| crystal | space group | system | functional | remark | result |
|---|---|---|---|---|---|
| MgLu₂GeO₆ | R3 | (0001) in-plane biaxial strain of +2.4%, no out-of-plane cell relaxation | r²SCAN | - | lowest optical-branch frequency at the BZ center (negative for an imaginary mode) 118.6 1/cm; direction-averaged optical dielectric constant 3.874; mean long-wavelength refractive index 1.968; birefringence (ne − no) -0.051 |
| CuSiSO₂ | Pmc2₁ | under an applied pressure of 4 GPa | r2SCAN+D3(BJ) | - | relative volume variation -8.178 % |
| Ti₄Al₃Ag | I4/mmm | - | HSE06 | - | bulk modulus 122 GPa |
| Pb4CdSTe4 | R-3m | +1% uniaxial strain along [1-100] | HSE06 | without LO-TO splitting | highest Γ-point phonon frequency 189 1/cm |
| ordered Zr₂Sn₀.₂₅Ge₀.₇₅ | I4mm | - | HSE12s | - | mean atomic volume 20.8 Å³ per atom |
| Sn₃Si₃GeC₃ | Cm | - | r²SCAN | - | average nearest-neighbor distance for silicon atoms 2.010 angstrom; average nearest-neighbor distance for germanium atoms 2.026 angstrom |
| TiAg₅ | P4/mmm | - | PBEsol | - | lowest optical-branch frequency at the BZ center (negative for an imaginary mode) 63.58 1/cm; phonon-limited basal-plane resistivity at 300 K 15.75 μΩ-cm; ρph(300 K) along c 28.16 μΩ-cm; λep 0.571; electron mean free path (EMFP) at 300 K 9.577 nm |
| ZnIn₂Se₄ | P-42m | - | vdW-DF3-opt1 | - | E_f -0.56 eV per atom |